Calculated properties

Calculations on the (100) facet of ErCu2Si2 (I4/mmm) (3.9 Å film) with PBEsol yield a magnetic moment of 0.52 Bohr magnetons per atom.
Calculations on the (11-20) facet of Sc3Zn2Ga (P-3m1) (9.3 Å film) with BEEF-vdW (remark: doubtful: it includes the strain energy of another functional's geometry) yield a specific surface energy of 1.32 J/m2.
With r²SCAN-L, we obtain for substitutional Pt on the Pd site in Sr2PdNiAs4 (Pm) (1 in 4) a DOS within ~0.4 eV of E_F of 0.408 states/eV per atom.
Calculations on a 2D sheet of LiH2N (C2/c) (3 layers) with LDA yield an electron band mass of 0.55 m_e.
Calculations on substitutional C on the Se site (next to 1 Ti and 2 Zr) in ordered Zr0.5Ti0.5Se2 (P2/m) (1 in 16) with HSE06 yield a DOS within ~0.4 eV of E_F of 0.267 states/eV per atom.
Calculations on the (100) facet of YSc4N5 (C2/m) (18.6 Å film) with r2SCAN yield a ⟨d_NN⟩ of 2.175 angstrom, a film thickness measured between the outermost atomic centers of 17.29 angstrom and a closest atom–atom distance of 2.015 angstrom.
Calculations on the (001) facet of Rh2Ga5 (C2/c) (10.7 Å film) with PBEsol yield a ⟨d_NN⟩ of 2.484 angstrom, a film thickness measured between the outermost atomic centers of 8.961 angstrom and a closest atom–atom distance of 2.433 angstrom.
Calculations on a neutral missing Te atom (site 1 of 5) in La4BiTe7 (P-4m2) (24-atom cell, from the pure elements) with r²SCAN+SOC (remark: doubtful: it includes the strain energy of another functional's geometry) yield a defect formation enthalpy ΔH_f of 1.86 eV.
Calculations on Pt2NiCu2Al7 (Cm) with PBEsol yield a K_0 of 123 GPa.
With PBEsol, we obtain for substitutional Li on the Fe site in B2 CoFe (1 in 16) a ΔE_sub of 0.17 eV.
Calculations on the (010) facet of V2Rh3 (Immm) (3.6 Å film) with HISS (remark: doubtful) yield a workfunction of 4.35 eV.
With r2SCAN, we obtain for the (11-20) facet of Si3CGe2 (P3m1) (5.5 Å film) a DOS within ~0.2 eV of E_F of 0.349 states/eV per atom.
Calculations on FeIr3 (Pm-3m) with PBEsol+DMFT yield a maximum long-time d-shell magnetic moment in the paramagnetic phase of 0.763 Bohr magnetons and a max. d-shell μ_inst of 2.017 Bohr magnetons.
With PET-OMat-S+D3(BJ) (machine-learned potential), we obtain for substitutional N on the C site in BaCF (C2/m) (1 in 8) a ΔE_sub of -1.72 eV.
Calculations on ZrNi2Al5 (I4/mmm) with r2SCAN yield a DOS within ~0.4 eV of E_F of 0.300 states/eV per atom.
Calculations on the (110) surface of Nb6CP2 (C2/m) (12.7 Å film) with HSEsol (remark: doubtful: it includes the strain energy of another functional's geometry) yield a specific surface energy of 3.08 J/m2.
With r2SCAN, we obtain for the (100) surface of LaHf2Ir2 (I4/mmm) (8.9 Å film) a ⟨d_NN⟩ of 2.681 angstrom, a film thickness measured between the outermost atomic centers of 6.731 angstrom and a closest atom–atom distance of 2.504 angstrom.
With LDA, we obtain for a neutral Ag-on-Ca antisite in CaAgAl6 (P4/mmm) (32-atom cell, from the pure elements) (remark: doubtful: it includes the strain energy of another functional's geometry) a defect formation enthalpy ΔH_f of 2.87 eV.
Calculations on the (10-10) facet of MoCo5 (P-62m) (3.8 Å film) with HSE06 yield a DOS within ~0.2 eV of E_F of 0.129 states/eV per atom, a spin polarization near the Fermi level of -5.47 % and a largest single-site spin moment (m_max) of 2.376 Bohr magnetons.
Calculations on substitutional In on the Nb site in Ba2LaNbO6 (C2/m) (1 in 4) with DD-RSH-CAM (remark: doubtful) yield a total spin magnetic moment of the cell of 0.500 Bohr magnetons and a largest single-site spin moment (m_max) of 0.482 Bohr magnetons.
Calculations on the (10-10) facet of Cs2BiF6 (P-3m1) (5.6 Å film) with LDA (remark: doubtful: it includes the strain energy of another functional's geometry) yield a specific surface energy of 0.26 J/m2.
Calculations on Al3Ga3PAs2Sb3 (Cm) with PBEsol yield an alloy formation enthalpy from the Cm parent compounds Ga6PAs2Sb3 and Al6PAs2Sb3 of 20.24 meV per atom.
With HSE06, we obtain for substitutional C on the N site (4-fold site) in Li4Ca3Si2N6 (C2/m) (1 in 12) a calculated width of the largest electronic gap close to E_F of 1.853 eV, a calculated highest occupied to lowest unoccupied eigenvalue gap of 1.349 eV, a total spin magnetic moment of the cell of 1 Bohr magnetons and a largest single-site spin moment (m_max) of 0.310 Bohr magnetons.
With LDA, we obtain for substitutional In on the Bi site in Bi2O2Se (I4/mmm) (1 in 10) (remark: doubtful: it includes the strain energy of another functional's geometry) a ΔE_sub of -0.01 eV.
With HSE06, we obtain for substitutional Co on the Ru site in Y3RuO7 (C222_1) (1 in 4) (remark: not the ground state) a ΔE_sub of 2.08 eV.
Calculations on wolframite-type InVO4 (P2/c) with HSE06 yield a calculated width of the largest electronic gap close to E_F of 3.038 eV and a calculated highest occupied to lowest unoccupied eigenvalue gap of 3.038 eV.
With HSE06, we obtain for Mg3Ga2Al (Ibam) (remark: doubtful: it includes the strain energy of another functional's geometry) a formation energy of -0.10 eV per atom.
With HSE06, we obtain for the (010) facet of Sr2Sc2O5 (C2/m) (8.2 Å film) an IP of 5.20 eV.
With r2SCAN, we obtain for substitutional Ag on the In site in TaNb6In (Pm-3) (1 in 4) a ΔE_sub of 1.34 eV.
Calculations on RhCoAl2 (Fm-3m) with SevenNet-l3i5 (machine-learned potential) (remark: without LO-TO splitting) yield a top zone-centre optical mode of 298 cm⁻¹.
With r2SCAN, we obtain for substitutional Ag on the Au site in ZrAu (P4/mmm) (1 in 16) a ΔE_sub of 0.96 eV.
Calculations on TaTi3V4Si4 (I4mm) with MS1 (remark: doubtful: it includes the strain energy of another functional's geometry) yield a formation energy of -0.62 eV per atom.